DFT results

luzonite Ga3AlAs4 (P-43m), Ag on Al's site, an ordered alloy | r²SCAN (remark: this charge state isn't settled) | Bader charge of the Ag atom (defect charge 0): 0.10 e
wurtzite BeO (P63mc), interstitial Ag | r²SCAN (remark: this charge state isn't settled; may be far off, from a poor partition) | Bader charge of the Ag atom (defect charge -3): -0.75 e | Bader charge of the Ag atom (defect charge -4): -1.02 e
orthorhombic GeSe, silver in an interstitial position (Ag(i)) | r2SCAN+rVV10 | Bader charge of the Ag atom (defect charge +1): 0.22 e | Bader charge of the Ag atom (defect charge -1): 0.09 e